DFT results

1. AlN, layered hexagonal, buckling suppressed by constraint, cation-site dopants Mg (4.17%) and Ta (2.08%), stress-free, Al45Mg2TaN48 SQS supercell, one configuration: PBEsol (remark: not checked against measurements) lattice constant a 3.319 Å, unit-cell edge c 4.161 Å
2. perovskite-structured SrSnO3, (110) film, biaxial ε∥ = +2%, SG Pnma, pc axes a ≤ b: LDA (remark: not checked against measurements) a 4.008 Å, length of lattice vector b 4.008 Å, cell parameter along the c axis 4.086 Å, cell volume per formula unit 65.58 Å^3, mean interoctahedral B–X–B bond angle 155.5 °, largest departure of a unit-cell angle from 90° 2.3 °